First-principles data

[PBE] Co2NiSi6 [No. 164], +2.4% biaxial strain in the (11-20) plane (remark: doubtful): strain energy = 13.57 meV/atom